Calculated properties

Within GGA-PBEsol, a (10-11)-oriented Co5Ge3 surface in P63/mcm (3.7 Å thick) is found to have a density of states within about 0.2 eV of the Fermi level of 1.195 states/eV per atom, a spin polarisation near the Fermi level of -54.64 % and a largest spin moment on one atom of 1.660 μB.
Within r²SCAN, a (0001)-oriented BaMg3 surface in P63/mmc (8.0 Å thick) is found to have a work function of 2.4 eV.
Within GGA-PBEsol, InGa7P5As3 in Cm is found to have a bulk modulus of 76 GPa.
Cr3Rh7 in C2/m was studied in GGA-PBEsol (remark: not the ground state), where its shortest distance between two atoms equals 2.574 Å.